First-principles data

| Formula | Symmetry | System | Functional | Remark | Energy of substitution [eV] |
|---|---|---|---|---|---|
| ScMoNi6 | Pmm2 | Cr substituting for Mo, 1 in 4 | PET-OMat-S (machine-learned potential) | - | 0.6 |
| Pd$_2$Ge | P31m | In-on-Pd substitution (In$_\text{Pd}$) (11-fold site), 1 in 18 | SevenNet-0 (machine-learned potential) | doubtful: it relaxed to a cell whose proportions differ from the given one's by over 8% | 0.5 |
| cubic Laves phase TiCo$_2$ | - | Sc-on-Co substitution (Sc$_\text{Co}$), 1 in 16 | PET-OMat-S (machine-learned potential) | - | 1.2 |
| In8N3As5 | Pmm2 | Se substituting for As (site 1 of 3), 1 in 10 | PET-MAD-S 1.6 (machine-learned potential) | - | -0.9 |
| Si$_2$CN$_4$ | Pc | Fe-on-Si substitution (Fe$_\text{Si}$), 1 in 8 | SevenNet-l3i5 (machine-learned potential) | - | 4.6 |
| CrMo$_2$CN$_2$ | P$\bar{6}$m2 | Se-on-N substitution (Se$_\text{N}$), 1 in 8 | r2SCAN | doubtful: the cells may be in different spin or electronic states, so their differences needn't come from the stated change | 2.0 |
| Mg$_2$TiSiN$_4$ | Pmn2$_1$ | P-on-N substitution (P$_\text{N}$) (site 1 of 3), 1 in 16 | PBEsol | - | 3.3 |
| In$_3$Ga$_3$N$_5$As | P3m1 | C-on-N substitution (C$_\text{N}$) (site 2 of 5), 1 in 20 | r2SCAN | - | 2.0 |
| Au$_7$Ag$_5$ | C2/m | Zn-on-Ag substitution (Zn$_\text{Ag}$) (next to 5 Ag and 7 Au), 1 in 15 | r2SCAN | - | -0.1 |
| 1T-silicon ditelluride | P$\bar{3}$m1 | Sb-on-Te substitution (Sb$_\text{Te}$), 1 in 36 | PBEsol+D3(BJ) | doubtful: it includes the strain energy of another functional's geometry | 0.5 |
| 3R beta-CuCNS | R3m | Mo-on-Cu substitution (Mo$_\text{Cu}$), 1 in 8 | PBEsol | - | 3.2 |
| Sr$_5$InGa$_5$ | P$\bar{6}$m2 | Ca-on-Sr substitution (Ca$_\text{Sr}$) (5-fold site), 1 in 15 | r2SCAN | - | -0.1 |
| Ta$_4$GaAlC$_2$ | P$\bar{6}$m2 | B-on-C substitution (B$_\text{C}$), 1 in 8 | SOGGA | doubtful: it includes the strain energy of another functional's geometry | 0.2 |
| WMoSe3Te | P-3m1 | I substituting for Te, 1 in 8 | TM | doubtful: it includes the strain energy of another functional's geometry | 1.1 |
| Fe$_2$CoSn$_3$ | Cmmm | Ga-on-Co substitution (Ga$_\text{Co}$), 1 in 6 | r2SCAN | - | 1.0 |
| Pt2S3 | C2/m | B substituting for S (site 3 of 3), 1 in 18 | r2SCAN+D3(BJ) | - | 1.1 |
| In$_7$AsSb$_6$ | I$\bar{4}$m2 | Sn-on-In substitution (Sn$_\text{In}$) (site 2 of 4), 1 in 14 | r2SCAN | - | 1.0 |
| rocksalt niobium carbide | - | Al-on-Nb substitution (Al$_\text{Nb}$), 1 in 27 | PBEsol | doubtful | 1.7 |
| L12 TaCo$_3$ | - | Hf-on-Ta substitution (Hf$_\text{Ta}$), 1 in 8 | LDA | doubtful: it includes the strain energy of another functional's geometry | 0.1 |
| Ti$_4$MoC$_5$ | R$\bar{3}$m | Si-on-C substitution (Si$_\text{C}$) (site 1 of 3), 1 in 20 | HSE06 | - | 3.8 |
| ZrTaSe$_4$ | P$\bar{3}$m1 | S-on-Se substitution (S$_\text{Se}$) (next to 3 Ta), 1 in 16 | r2SCAN+D3(BJ) | - | -0.4 |
| MgHfCu$_4$ | F$\bar{4}$3m | Pd-on-Cu substitution (Pd$_\text{Cu}$), 1 in 16 | HSE06 | doubtful: it includes the strain energy of another functional's geometry | -1.0 |
| Ba$_2$MgAg$_7$ | P$\bar{4}$m2 | Au-on-Mg substitution (Au$_\text{Mg}$), 1 in 4 | r2SCAN+SOC | doubtful: it includes the strain energy of another functional's geometry | -0.4 |
| Pd$_3$Ni$_3$GeSi$_2$ | P31m | Co-on-Si substitution (Co$_\text{Si}$), 1 in 6 | PBEsol | - | 2.9 |